Formula; Space group; Method; Result
Rb4(O2)3; Fdd2; HSE06; theoretical gap of one spin 4.83 eV
Sr3MoO6; C2/m; r2SCAN; "hole mass (at 8° from the normal to the ab plane) 2.4 m_e; hole mass (at 8° from a) 2.9 m_e; hole mass (along b) 3.8 m_e"
BaU4O10; I4/mmm; HSE06; sizes of the largest moments within atomic spheres (U) 1.69 μB
V5P3N; P6_3/mcm; r2SCAN; "nearest neighbours (V–N) 2.02 Å; nearest neighbours (V–P) 2.40 Å"